Calculated properties

We ran GFN1-xTB (tight binding) on GeSi2C3 [P63mc] ((11-20) in-plane biaxial strain of -1.6%) and found that its mean atomic volume is 11.3 Å³ per atom.

When Si2GeSn [P-6m2] is calculated with LDA, the mean atomic volume is 23.4 Å³ per atom.

When SbTaCl8 [P2] is calculated with PET-OMAD-S+D3(BJ) (machine-learned potential), the mean atomic volume is 26.7 Å³ per atom.

When Ga6AgIr [P-6m2] (pressure: 6 GPa) is calculated with PET-OMAD-S (machine-learned potential), the mean atomic volume is 16.1 Å³ per atom.

We ran PBE+D3(BJ) on ReMoW2S8 [Pmm2] ((010) in-plane biaxial strain of -0.75%) and found that its mean atomic volume is 17.1 Å³ per atom.

We ran MACE-MPA-0+D3(BJ) (machine-learned potential) on TiZrBa2O6 [Fm-3m] and found that its mean atomic volume is 14.0 Å³ per atom.

When CdCoPb2O4 [P4/mmm] is calculated with MACE-MPA-0 (machine-learned potential), the mean atomic volume is 16.9 Å³ per atom.

We ran PET-OMat-S (machine-learned potential) on SnS2 [P42/mnm] and found that its mean atomic volume is 24.4 Å³ per atom.